First-principles data

## Al4Se3SH4 in P1
r²SCAN results
remark: doubtful: it includes the strain energy of another functional's geometry
energy of mixing from AlSeH and AlSH in the P1 structure: 3.733 meV/atom

## Al4SeS3H4 in P1
HSE06+D3(BJ) results
remark: doubtful: the cell and its end members may not have kept one structure
energy of mixing from AlSeH and AlSH in the P1 structure: 3.370 meV/atom

## Al2SeSH2 in P1
r²SCAN results
remark: doubtful: it includes the strain energy of another functional's geometry
energy of mixing from AlSeH and AlSH in the P1 structure: 3.601 meV/atom